Calculated properties

r2SCAN+rVV10 gives NH bound to hydroxylated monoclinic HfO2(-111), areal OH densities: terminal 2.3/nm², bridging 2.3/nm² (non-dissociative adsorption, θ = 0.76 nm⁻²) a shortest bond from adsorbate N to surface Hf of 2.16 Å, a shortest bond from adsorbate N to surface O of 1.48 Å and a maximum adsorption-induced N–H bond length change of -0.024 Å.